Computed values

We ran PET-OMat-S (machine-learned potential) on InGa₆Sb₇ (space group R3m) and found that its min. optical phonon freq. at Γ (imag. as negative) is 24.19 1/cm.
We ran rVV10 on C₆H₁₃ClN₂ (space group Cmc2₁) (at 2 gigapascals) and found that its min. optical phonon freq. at Γ (imag. as negative) is 74.89 1/cm.
When AuCu₂Al₃ (space group P4/mmm) is calculated with EAM (force field), the min. optical phonon freq. at Γ (imag. as negative) is 74.01 1/cm.
We ran PET-MAD-S 1.6 (machine-learned potential) on Pt₃Au₅ (space group Cmmm) (remark: doubtful: it relaxed to a cell whose proportions differ from the given one's by over 8%) and found that its min. optical phonon freq. at Γ (imag. as negative) is 58.24 1/cm.
We ran MACE-MPA-0 (machine-learned potential) on CsMnO₂ (space group Fd-3m) and found that its min. optical phonon freq. at Γ (imag. as negative) is -250.5 1/cm.
We ran MACE-MPA-0 (machine-learned potential) on TiV2Mo (space group Immm) and found that its min. optical phonon freq. at Γ (imag. as negative) is 196.6 1/cm.
We ran MACE-MPA-0 (machine-learned potential) on Ti₃In₅ (space group Cmmm) and found that its min. optical phonon freq. at Γ (imag. as negative) is 68.29 1/cm.
We ran PET-OMAD-S (machine-learned potential) on TlInSe (space group C2/m) and found that its min. optical phonon freq. at Γ (imag. as negative) is 32.17 1/cm.